Computed values

AlSe2Y3, (001) surface slab, ~13 Å thick, indexed on the ordered crystal's axes, outermost Y replaced by La by r²SCAN → DOS near E_F (about ±0.2 eV) 0.181 states/eV per atom
Pd2SbY (10-10) surface (space group No. 194), 11.7 Å thick by optB88-vdW → DOS near E_F (about ±0.2 eV) 0.631 states/eV per atom
Ge11Sn (space group No. 21), neutral V_Ge center (site 4 of 5), periodic cell with 24 atoms by LDA → DOS near E_F (about ±0.4 eV) 0.259 states/eV per atom
Cd4GeO8Si (space group No. 10), neutral Ge_i center, 28 atoms per supercell, pure elements as reference by HSE06 (remark: doubtful: it includes the strain energy of another functional's geometry) → formation energy 5.47 eV
CsSe8Ti5 (space group No. 12), Br_Se center (site 3 of 4), 1 in every 16 substituted by r²SCAN → DOS near E_F (about ±0.4 eV) 0.668 states/eV per atom
Ag2S3Te (010) surface (space group No. 9), 11.4 Å thick by PBEsol → valence band maximum below the vacuum level 5.09 eV
Fe4Pd3Pt2 (001) surface (space group No. 12), 15.3 Å thick by LDA → magnetic moment per atom 1.54 μB per atom
HfSe8Ta2Zr (space group No. 12) by r²SCAN → DOS near E_F (about ±0.4 eV) 0.364 states/eV per atom
CaAgGa4 (space group C2/m), (110) surface, 5.1 Å film by HSE06 (remark: doubtful: it includes the strain energy of another functional's geometry) → specific surface energy 0.65 J/m2
AgBiNi3Sn2 (010) surface (space group No. 8), 4.2 Å thick by HSE06 → DOS near E_F (about ±0.2 eV) 0.533 states/eV per atom
In5NAs3Sb (space group R3m), (11-20) surface, 6.3 Å film by PBEsol → electron affinity (EA) 4.40 eV
fcc nickel (111) surface, 14.0 Å thick by PBEsol → average nearest-neighbor distance ⟨d_NN⟩ 2.435 angstrom, film thickness (nucleus to nucleus) 11.94 angstrom, smallest interatomic separation 2.426 angstrom
Cd2STe (100) surface (space group No. 31), 6.5 Å thick by PET-OMAD-S+D3(BJ) (machine-learned potential) → specific surface energy 0.55 J/m2
AsBa2GePt6 (11-20) surface (space group No. 166), 13.4 Å thick by HSEsol (remark: doubtful: it includes the strain energy of another functional's geometry) → specific surface energy 0.96 J/m2
C5MoTa2Zr2 (space group No. 12) by HSE06 → DOS near E_F (about ±0.4 eV) 0.223 states/eV per atom
MnAl (manganese aluminum) (space group No. 141) by PBEsol → mean atomic volume 13.1 Å^3/atom
CaO6TeZn2 (space group No. 146), S_O center (site 1 of 2), 1 in every 24 substituted by r2SCAN+rVV10 (remark: doubtful: it includes the strain energy of another functional's geometry) → substitutional energy 2.81 eV
AlGeNi2Si2 (space group No. 4) by PBEsol → DOS near E_F (about ±0.4 eV) 0.222 states/eV per atom, ΔE_mix vs. C2221 Ni2AlGe3 and C2221 Ni2AlSi3 4.926 meV atom⁻¹
TiPd2 (space group I4/mmm), Ge substituting for Pd, 1 in 18 by PBEsol → substitutional energy -0.78 eV
Al2RhRu3Ti2 (space group No. 25), neutral V_Rh center, 32 atoms per supercell, pure elements as reference by PBEsol → formation energy 2.84 eV
HfIn2Pd4Zr (11-20) surface (space group No. 187), 4.5 Å thick by HSE06 (remark: doubtful: it includes the strain energy of another functional's geometry) → specific surface energy 1.40 J/m2
AlGa2LaMg (100) surface (space group No. 119), 4.3 Å thick by r2SCAN+SOC (remark: doubtful: it includes the strain energy of another functional's geometry) → specific surface energy 1.08 J/m2
Ag2MgSrZn2 (space group No. 164) by r²SCAN → mean atomic volume 21.7 Å^3/atom
AsH2InO5 (space group No. 2) by HSE06 → a-axis lattice constant 5.597 angstrom, cell parameter along the b axis 5.697 angstrom, c lattice constant 6.780 angstrom
InTa3 (110) surface (space group No. 123), 4.8 Å thick by BLYP (remark: doubtful: it includes the strain energy of another functional's geometry) → specific surface energy 1.26 J/m2
InPRb (010) surface (space group No. 12), 6.2 Å thick by HSE06 → average nearest-neighbor distance ⟨d_NN⟩ 2.763 angstrom, film thickness (nucleus to nucleus) 5.282 angstrom, smallest interatomic separation 2.444 angstrom
CoSSe (space group No. 156), isolated sheet, 1L by HSE06 → DOS near E_F (about ±0.2 eV) 0.324 states/eV per atom
Ca2YGa6, (10-10) film, about 13 Å thick ({11-20} on the underlying hexagonal axes), with Cd for the outermost Ca by HSE06 → DOS near E_F (about ±0.2 eV) 0.424 states/eV per atom
GeSi9Sn2 (space group No. 156), neutral V_Si center (site 3 of 9), 48 atoms per supercell, pure elements as reference by PBEsol → formation energy 1.34 eV
Al6Ge5 (space group No. 167), Mo_Al center, 1 in every 24 substituted by MACE-MPA-0 (machine-learned potential) → substitutional energy 1.15 eV
CaGa5PdPt (space group No. 44) by r²SCAN → E_f -0.60 eV/atom
PbSrTe2 (space group No. 162) by HSE06 → E_f -1.16 eV/atom